Computed values

formula; symmetry; system; method; result
InGaAl₃Sb₅; R3m; (112̄0) face, 4.4 Å film; HISS; calculated band gap 2.1 eV
Fe4Co5Al3; Imm2; -; PBEsol; "theoretical density 7.477 g cm⁻³; nearest-neighbor distance averaged over all atoms 2.423 Å; lattice parameter a 3.974 Å; lattice parameter b 11.93 Å; cell length c 5.614 Å; mean Fe–neighbor distance (8 nearest neighbors) 2.432 Å"
KTlCdSnTe4; I222; (010) surface, 16.8 Å film; HISS; calculated Eg (direct) 2.233 eV
VPtGa; I4mm; (110) face, 3.9 Å film; HSE06; calculated band gap 0.0 eV